Calculated properties

PBEsol+DMFT run on (100) Al₂PtRhLa surface in P4/nmm, 4.3 Å thick finished: calculated band gap = 0.00 eV
HSE06 run on ZrTi4VN6 in P1, neutral N vacancy (next to 5 Ti and 1 V), 36-atom cell finished: density of states within about 0.4 eV of the Fermi level = 0.312 states/eV per atom
r2SCAN+SOC run on fluorite-type Sn₂Pt, Lu at the Pt position (LuPt), sublattice concentration 1/8 (remark: doubtful: it includes the strain energy of another functional's geometry) finished: substitution energy = 1.82 eV
MACE-MPA-0 (machine-learned potential) run on (100) NiZrSi₂ surface in Cmcm, 9.2 Å thick finished: surface energy = 1.66 J/m2
SevenNet-l3i5 (machine-learned potential) run on (001) InPt₆Mg₅ surface in Immm, 12.5 Å thick finished: surface energy = 1.18 J/m2
GAM run on Al₇Ag₂Y₃ in C2/m, Zn at the Al position (ZnAl) (6-fold site), sublattice concentration 1/21 finished: density of states within about 0.4 eV of the Fermi level = 0.396 states/eV per atom
LDA run on AlZnNi₄Hf₂ in P3̄m1, Pb at the Al position (PbAl), sublattice concentration 1/4 finished: density of states within about 0.4 eV of the Fermi level = 0.605 states/eV per atom
r2SCAN+D3(BJ)-ATM run on Mg3ZnSn2O8 in Imm2, neutral O vacancy (next to 3 Mg and 1 Sn), 28-atom cell, from the pure elements finished: defect formation energy = 5.22 eV
HSE06+D3(BJ) run on VMo2NbSe8 in P-6m2, Cl substituting for Se (site 4 of 4), 1 in 24 (remark: doubtful) finished: substitution energy = -0.98 eV
AM05 run on Ta₂Zr₄SiC₄ in C2/m (remark: doubtful: it includes the strain energy of another functional's geometry) finished: energy of formation = -0.63 eV/atom
HSE06 run on (110) PdSc₃O surface in Cmcm, 9.5 Å thick finished: work function = 3.33 eV
HSE06 run on (001) SnGe surface in Pmma, H-terminated 6.2 Å slab finished: calculated smallest direct gap = 1.377 eV
vdW-DF-cx run on TaSc₈SbS₄ in Amm2 (remark: doubtful: it includes the strain energy of another functional's geometry) finished: energy of mixing from Sc4SbS2 and Sc4TaS2 in the Cmcm structure = -2.138 meV/atom
optPBE-vdW run on InPt₂MgBa in I4̄m2, Ge at the In position (GeIn), sublattice concentration 1/5 (remark: doubtful: it includes the strain energy of another functional's geometry) finished: substitution energy = -0.03 eV
PBEsol run on Ni₅Pt₂Fe in Cmmm, neutral Pt-on-Ni antisite (PtNi) (site 1 of 3), 32-atom host supercell finished: mean outward shift of the defect site's first shell of neighbours = 0.043 Å, largest shift of a host atom = 0.066 Å
r2SCAN run on PbP₂O₆ in P2₁/c, neutral P-site vacancy (VP) (site 1 of 4), 72-atom cell, chemical potentials of the pure elements finished: defect formation energy = 10.88 eV